formula; case; method; static refractive index (independent-particle approximation with spin-orbit coupling); long-wavelength birefringence in the independent-particle approximation with spin-orbit coupling
rhombohedral AlBiO3; gap: HSE06, wavelength: 589, thickness: 500; r2SCAN with spin-orbit coupling, by independent particles and with the shift to HSE06's gap, at long wavelengths; 2.37; 0.064